{"compound": "indium antimonate", "space_group": "P2₁/c", "system": "In self-interstitial (Inᵢ), defect formation energy minimized over growth conditions", "method": "r²SCAN with HSE06 band edges", "remark": "further charges may be stable", "midgap formation energy [eV]": 0.02}
{"compound": "SrCaSn", "space_group": "Pnma", "system": "Mn-for-Ca substitution (MnCa), defect formation energy minimized over growth conditions", "method": "r²SCAN with HSE06 band edges", "midgap formation energy [eV]": 0.55}
{"compound": "LiPrO₂", "space_group": "P2₁/c", "system": "N-for-O substitution (NO), 4e site, x = 0.41, y = 0.24, z = 0.98, in the growth limit that most favours the defect", "method": "r²SCAN with HSE06 band edges", "midgap formation energy [eV]": 1.42}
{"compound": "ordered Mg₀.₂₅Hg₀.₇₅Te", "space_group": "P4̄3m", "system": "Hg self-interstitial (Hgᵢ), defect formation energy minimized over growth conditions", "method": "r²SCAN+rVV10 with HSE06 band edges", "remark": "further charges may be stable", "midgap formation energy [eV]": 0.47}